Calculated properties

Calculations on an unsupported (001) nanosheet comprising 6 cationic layers of antipolar Pbca-ZrO2 (bare surfaces, (hkl) referred to 10.1 × 5.3 × 5.1 Å, 1 Si-for-Zr substitution per 53 Å² cell, dopants in the second cation layer) with r2SCAN on r2SCAN+rVV10 geometries (remark: not checked against measurements) yield a Si substitution energy referenced to α-cristobalite (taken up) and monoclinic ZrO2 (given off) of 0.801 eV per Si and a change in E_vac(dopant side) − E_vac(far side) due to doping of 0.99 eV.

With r²SCAN, we obtain for a regular Si-Si bond with added H and OH near the interface of SiO2 on Si(001) (0.2 Å into the a-SiO2 from interface 2) (remark: one site in one model; its depth differs with its charge; this method missed its lab check) a relaxed Si-H bond length, charge 0 of 1.461 Å, a harmonic Si-H stretching-mode wavenumber (q = 0) of 2368 cm-1, an anharmonic Si-H stretch vibration wavenumber, q = 0 of 2314 cm-1, a harmonic Si–²H stretching frequency, charge state 0 of 1704 cm-1 and an anharmonic ν(Si-D), q = 0 of 1676 cm-1.

Calculations on the (F_C–C_Si) defect complex in 4H-SiC (4H polytype, charge +2, spin 1/2, on the hexagonal site of Si and the quasi-cubic site of C, about Cs symmetry, nucleus: Si with 4 C at 1.89 to 1.97 Å, 3.16 Å from the atom with the most spin) with DD-PBE0 on HSE06 geometries (remark: the isotropic part lacks core polarization) yield a ²⁹Si isotropic hyperfine coupling constant of -125 MHz and an A_dip(²⁹Si) (A∥ = A_iso + 2A_dip) of -5.11 MHz.

With HSE06 on r2SCAN geometries, we obtain for an O atom (bonded to 1 In and 3 Zn; 3.26 Å from the defect) at an O vacancy (charge 0; the missing O was bonded to 4 Zn; nearest metals Zn at 1.6 Å, Zn at 1.7 Å, Zn at 1.8 Å, Zn at 2.5 Å and In at 3.0 Å) in amorphous In-Zn oxide (In:Zn = 1:5) (remark: such values missed their lab check; a learned potential made the glass; it may ionize in a larger cell; the sign means little, as η is near 1) a ¹⁷O C_Q of -2.32 MHz.

Calculations on substitutional Hf on the Si site near the Si(001) surface covered with HfO2 (8.1 Å into the Si from interface 2, the lower (001) face of Si against HfO2, at a site bonded to 4 Si) with HISS (remark: one site in one model; includes a wider rearrangement of the stack; its depth differs with its charge) yield a defect level (+2/0) above E_V of silicon of 0.01 eV.

With r²SCAN, we obtain for (111) cleavage through a layer of substitutional Cu on Rh sites in Rh (space group Fm-3m) (4.0 Cu atoms/nm² (1 per 4 primitive in-plane cells), charge-neutral supercell, cleavage plane between atomic layers 2.19 Å apart, Cu in the crystal prior to cleavage) (remark: r2SCAN probably overstates the clean faces' magnetism) a q_Bader(Cu) of 0.26 e, a closest Cu-Rh contact of 2.676 Å and an expansion perpendicular to the sheet of -0.02 Å.

With r2SCAN molecular dynamics, we obtain for the recoil ejection of Cl from the surface of surface obtained by adding 7.9 Cl atoms per nm² to bare Cu(100) (outward normal impulse on an outermost chlorine atom bound to the surface via 4 copper neighbors, recoil energy 3.582 eV, one trajectory in a 1.01 nm² simulation cell at 0 K) a highest force resisting the escape of Cl from the surface of 1.67 eV/Å, an upward displacement of the Cl atom at maximum force of 0.67 Å, an angle between the flight direction and the surface normal as the Cl comes clear of 0 deg, a lateral kinetic energy of the Cl atom as it clears the surface of 0.00 eV, a total kinetic energy of the slab atoms at the moment the Cl comes clear of 0.13 eV and a maximum substrate atom displacement at the moment of Cl escape of 0.15 Å.

Calculations on the etch step (*O)3SiF + HF(g) + NH3(g) → (*O)2SiF2 + *OH + NH3(g) (HF breaking the Si-O back bond, with NH3 as the proton's relay) on SiO2 (amorphous, free surface OH: 1.4 nm⁻²) (Si center, neighbors before reaction F (1.58 Å), O (1.62 Å), O (1.64 Å) and O (1.66 Å), scission of the 1.66 Å bond, 1.45 nm² cell) with HSE06-D3(BJ)//r2SCAN+rVV10 with a ωB97M-V cluster correction (remark: r2SCAN+rVV10 missed its lab check on barriers; a barrierless path may exist; a higher saddle may lie on the way; one patch of a glass that a learned potential made; one site of one small amorphous model; the saddle covers only a later part of the step; the surface is metastable, as it has a lower form) yield an activation energy E_a referenced to the path's starting point of 0.04 eV and an energy of the transition state with respect to the infinitely separated reactants of -1.45 eV.